Calculated properties

LaRu2 (P6/mmm) | DFT (PBEsol) | electronic density of states near the Fermi level (within about 0.2 eV) 1.132 states/eV per atom | ⟨vF⟩ 3.306 10⁵ m/s | free-carrier plasma energy averaged over all directions 4.404 eV | in-plane Drude plasma frequency 4.946 eV | c-axis Drude plasma frequency 3.043 eV | ρ0λ averaged over transport directions 10.85 10⁻¹⁶ Ω m²
B2 AuZn | WC | electronic density of states near the Fermi level (within about 0.2 eV) 0.229 states/eV per atom
AlTaC2 (R-3m, No. 166) | DFT (PBE) | electronic density of states near the Fermi level (within about 0.2 eV) 0.158 states/eV per atom | ⟨vF⟩ 7.407 10⁵ m/s
TiW2 (P-3m1) | LDA+SOC | electronic density of states near the Fermi level (within about 0.2 eV) 1.044 states/eV per atom | ⟨vF⟩ 3.626 10⁵ m/s
NbRu2 (I4/mmm, No. 139), on the lattice of MoRu2 | PBEsol+SOC | electronic density of states near the Fermi level (within about 0.2 eV) 0.890 states/eV per atom | ⟨vF⟩ 4.080 10⁵ m/s
B11 TiAg | revPBE | electronic density of states near the Fermi level (within about 0.2 eV) 0.477 states/eV per atom
W7Ti (Pm-3, No. 200) | DFT (PBEsol) (remark: doubtful) | electronic density of states near the Fermi level (within about 0.2 eV) 0.746 states/eV per atom
D022 NbAl3 (I4/mmm) | DFT (PBEsol) | electronic density of states near the Fermi level (within about 0.2 eV) 0.163 states/eV per atom | ⟨vF⟩ 2.930 10⁵ m/s | Hill shear modulus 110.6 GPa | Hill-averaged Young's modulus 260.1 GPa | stiffness matrix element C11 257.8 GPa | stiffness matrix element C12 101.7 GPa
4H hexagonal Ag, at 5 GPa | PBE+rVV10L | electronic density of states near the Fermi level (within about 0.2 eV) 0.273 states/eV per atom | ⟨vF⟩ 13.57 10⁵ m/s
Mo3Ni (Pm-3m, No. 221) | DFT-LDA | electronic density of states near the Fermi level (within about 0.2 eV) 0.801 states/eV per atom | ⟨vF⟩ 5.440 10⁵ m/s
alpha-Sn (Fd-3m, No. 227) | SCAN | electronic density of states near the Fermi level (within about 0.2 eV) 0.080 states/eV per atom
face-centered cubic Rh, at 20 GPa | r2SCAN meta-GGA | electronic density of states near the Fermi level (within about 0.2 eV) 1.127 states/eV per atom | ⟨vF⟩ 6.870 10⁵ m/s